[HSE06 hybrid DFT] V_N–F complex near the Al2SiO5/GaN(0001) interface, 0.8 Å into the GaN from interface 2, the N face, (000-1), of GaN against Al2SiO5 (remark: one site in one model; includes a wider rearrangement of the stack; not checked against measurements): fluorine binding energy relative to the interstitial 5.1 Å inside GaN, with the Fermi level at the valence band maximum of GaN (positive if bound) = 6.62 eV, E_b (positive = bound) vs. F_i at 5.1 Å depth in GaN, E_F = (E_V + E_C)/2 of GaN = 4.91 eV